Computed values

Within DFT (r2SCAN), an O atom (bonded to 2 Ga and 1 Zn at 1.81 to 2.08 Å) in InGaZnO<sub>4</sub> (amorphous) (pristine, quenched model 5) (remark: such values missed their lab check; a learned potential made the glass) is found to have a quadrupole coupling C_Q of ¹⁷O of 3.40 MHz and a field-gradient asymmetry η of 0.54.